{"formula": "CHCHCCHCH(ads) on Mo(110)", "xc": "rev-vdW-DF2", "minimum bond length from adsorbed-species carbon to surface molybdenum [angstrom]": 2.15, "largest C-H bond length inside the adsorbate [angstrom]": 1.13, "maximum C–C bond distance in the adsorbate [angstrom]": 1.45}
{"formula": "the reaction cyclo[C(CHCH3)CCCHCH]* → cyclo[C(CHCH2)CCCHCH]* + H* on Si-terminated NiSi2(111)", "xc": "r2SCAN+rVV10//rev-vdW-DF2", "remark": "not checked against measurements", "reaction energy for separately adsorbed reactants and products [eV]": 0.19}
{"formula": "gaseous RuCl3", "case": "name: ruthenium trichloride", "xc": "ωB97M-V//ωB97X-D3(BJ)", "Ru 4d contribution to the hole orbital after ionisation without geometry relaxation [%]": 81, "Ru 5s contribution to the hole orbital after ionisation without geometry relaxation [%]": 10, "Cl 3p contribution to the hole orbital after ionisation without geometry relaxation [%]": 9, "RMS radius of the orbital vacated by vertical ionization [angstrom]": 1.2}
{"formula": "gas-phase dissociative ionization e⁻ + BMe2(NSi2H6) → BMe(NSi2H6)⁺ + CH3 + 2 e⁻", "xc": "PBE0-D3(BJ)//ωB97X-D3(BJ)", "remark": "not checked against measurements", "thermochemical threshold at 0 K [eV]": 9.74}
{"formula": "a-Ta2O5 with an OH site density of 4.7 sites/nm²", "case": "reaction C4H9S* + H2 → BuSH + H* at a full inhibitor layer of butanethiol (bound by BuSH + OH* → C4H9S* + H2O; 3.1 per nm²), surface cell area 1.27 nm², p = 10 Pa", "xc": "transition-state theory on r2SCAN+rVV10", "remark": "this method missed its lab check on layers' densities and losses; one patch of a glass that a learned potential made; the slab has a lower form", "kB T² d ln k/dT for the reaction from the adsorbed state at 250 °C [eV]": 1.13, "log10 of the attempt frequency for reaction from the adsorbed state in s⁻¹ at 250 °C": 10.9, "log k (base 10, k in s⁻¹) for the surface reaction from the adsorbed state at 250 °C": 0.1, "log10(k_rev/s⁻¹) at 250 °C": 9.6, "Ea,des of the gaseous product at 250 °C (Arrhenius) [eV]": 0.71, "log10 of the prefactor of desorption of the gaseous product in s⁻¹ at 250 °C": 17.9}
{"formula": "quartz (SiO2)", "sg": "P3221, trigonal", "case": "Al–Al defect pair (Al_Si–Al_Si), charge -1, spin 1/2, about C1 symmetry, nucleus: Si with 4 O at 1.58 to 1.63 Å, 3.59 Å from the atom with the most spin", "xc": "HSE06", "remark": "the isotropic part lacks core polarization", "isotropic hyperfine interaction with the ²⁹Si nucleus [MHz]": 2.15, "b(²⁹Si) (A∥ = a + 2b) [MHz]": -0.39}
{"formula": "substrate-free 1L black phosphorus (phosphorene) with one adsorbed Na atom", "xc": "dielectric-dependent range-separated hybrid r2SCAN", "remark": "depends on the cell's size; such values missed their lab check", "ε(+/0) − Ev [eV]": 1.27, "Ec − ε(+/0) [eV]": 0.88, "ε(+1/0) − E_vac [eV]": -4.49, "ε(0/-) − Ev [eV]": 2.00, "Ec − ε(0/-) [eV]": 0.15, "ε(0/-1) − E_vac [eV]": -3.76}
{"formula": "the aqueous reaction [BF4]⁻ + H2O → HF + [BF3(OH)]⁻", "case": "undissociated molecules at 1 mol/L in pure water, no explicit solvent", "xc": "ωB97M-V/SMD//B3LYP-D4", "remark": "ωB97M-V favors borates' fluorination far too much, to judge by measurements; the continuum hydrates HF too weakly", "ΔG_rxn at 25 °C [kJ mol⁻¹]": 49.3, "ΔE_elec of reaction [kJ mol⁻¹]": 57.1}
{"formula": "reaction SiH2(OH)-SiH2SiH3 + HF (Si-Si cleavage, aqueous, Si cluster model)", "case": "3 extra explicit H2O, [etchant] = 1 M, associative pathway", "xc": "r2SCAN-D4/SMD//B3LYP-D4", "remark": "this method missed its lab check", "G(reactant complex) − G(separated reactants) at 25 °C [kJ mol⁻¹]": 18.5, "ΔG at 25 °C from the separated reactants to the first transition state (Si–F bond formation with hydrogen transfer) [kJ mol⁻¹]": 53.0, "Gibbs free energy at 25 °C of adduct intermediate Int1 referenced to the infinitely separated reactants [kJ mol⁻¹]": 43.0, "Gibbs free energy ΔG at 25 °C of the second transition state, in which the Si–Si bond breaks, referenced to infinitely separated reactants [kJ mol⁻¹]": 72.2, "Gibbs energy of the 2nd intermediate with respect to the infinitely separated reactants at 25 °C (bond ruptured, new group attached to the centre) [kJ mol⁻¹]": 55.4, "free energy of the product complex with respect to the isolated reactants at 25 °C [kJ mol⁻¹]": -88.7}
{"formula": "Br⁻ formation via the gas-phase ion-pair process LiBr + e → Br⁻ + Li⁺ + e", "xc": "PBE0-D3(BJ)//ωB97X-D3(BJ)", "remark": "not checked against measurements", "thermochemical threshold at 0 K [eV]": 6.37}
{"formula": "gaseous NbO(NEt2)3", "xc": "PBE0-D3(BJ)", "Nb-L bond length (L bound through O) [angstrom]": 1.705, "r_min(Nb–N), centre to ligand [angstrom]": 1.988, "maximum centre–ligand Nb–N bond distance [angstrom]": 2.001, "IAO atomic charge at the Nb centre [e]": 1.48, "QTAIM charge on the central Nb [e]": 2.49}
{"formula": "amorphous Al2O3 with 7.2 OH per nm²", "case": "N atom (in a molecule with no bond to the surface; bonded to H and 2 C; donating an H bond to O) of intact adsorbed pyrrole, coverage 0.90 per nm²", "xc": "r2SCAN ΔSCF on r2SCAN+rVV10 geometries", "remark": "one small patch, and a learned potential made the glass; the surface is metastable, as it has a lower form; a bond of the surface opens", "N 1s core ionization energy (relative to the vacuum level of the surface with no adsorbate, calibrated using one experimental peak) [eV]": 404.81}
{"formula": "P21/c monoclinic phase of Hf0.5Zr0.5O2 with Dy dopants at 12.5% of cation sites and charge-neutralizing O vacancies at 3.12% of sites", "case": "zero external stress, random alloy modelled by one Hf14Zr14Dy4O62 SQS", "xc": "r2SCAN+rVV10", "remark": "not checked against measurements; 4f levels left out", "calculated energy band gap (counting any defect levels) [eV]": 4.07}
{"formula": "gaseous RhBr2⁺", "case": "triplet, cation of: rhodium dibromide", "xc": "ωB97M-V//ωB97X-D3(BJ)", "remark": "a ground state's spin is unsure", "change in electronic energy from triplet to quintet [eV]": 0.21}
{"formula": "gaseous Mo2Cl10 in the saturated vapor over solid Mo2Cl10", "case": "molecular crystal, SG P-1, 1 f.u./primitive cell", "xc": "r2SCAN-D4//rev-vdW-DF2", "remark": "the same calculation in rev-vdW-DF2 missed its lab check on differences between like compounds; melting and decomposition are ignored; the crystal has an imaginary mode; the crystal's vibrations may need more k-points; the crystal's electronic state is unsure", "mole fraction in the saturated vapor at a total pressure of 1 Torr": 8.8e-05}
{"formula": "wurtzite-structure GaN with 8.33% of its cation sites occupied by Gd", "case": "unstressed, one Ga44Gd4N48 SQS, +P to −P along the lowest unconstrained path located, 48 f.u. switched", "xc": "r²SCAN", "remark": "not checked against measurements", "energy barrier for polarization reversal [meV per formula unit]": 93.6}